Calculated properties

H3SBr (R3m) by HSE06+D3 (remark: without LO-TO splitting) → highest zone-center phonon 2249 cm-1
Cu2Ga2SeTe3 (C2), -1.2% biaxial strain parallel to (001) by PBEsol → lowest optical phonon at the zone centre (negative if imaginary) 55.58 cm⁻¹